Calculated properties

formula	method	remark	result
single Ti atom adsorbed on monolayer 1T-ZrS2	rev-vdW-DF2	the same calculation in r2SCAN+rVV10 missed its lab check on barriers; assumes that the spin changes freely along the path	E_a for hopping along the fast-diffusion direction 1.139 eV
a single S adatom on Rh(100)	RPBE	the same calculation in r2SCAN+rVV10 missed its lab check on barriers	E_a for hopping along the fast-diffusion direction 1.012 eV
isolated W_ad on Pt(111) with a 1/4 ML C adlayer	r²SCAN+rVV10	not checked against measurements; the program warned about an electronic state; the added element's arrangement is assumed	E_a for hopping along the fast-diffusion direction 1.339 eV
single W adatom on the Ru(0001) surface whose outermost layer is one-quarter Zr	r²SCAN+rVV10	not checked against measurements; the added element's arrangement is assumed	E_a for hopping along the fast-diffusion direction 2.474 eV
lead adatom on titanium (0001)	r²SCAN+rVV10	this method missed its lab check on barriers	E_a for hopping along the fast-diffusion direction 0.072 eV
a single Rh adatom on Ni(100)	RPBE	the same calculation in r2SCAN+rVV10 missed its lab check on barriers	E_a for hopping along the fast-diffusion direction 0.835 eV; E_exch, barrier for swapping with a top-layer atom 1.037 eV
single Cu adatom on the Al(111) surface whose outermost layer is one-quarter Ti	r²SCAN+rVV10 in VASP	not checked against measurements; the adatom is metastable, as it's lower once it enters or rearranges the surface; the added element's arrangement is assumed	E_a for hopping along the fast-diffusion direction 0.182 eV
Y monomer on bare RuAl(110)	r²SCAN+rVV10	this method missed its lab check on barriers; the program warned about an electronic state; the slab's magnetism may be an artefact	E_a for hopping along the fast-diffusion direction 0.487 eV; second-lowest directional hopping barrier for surface diffusion 0.777 eV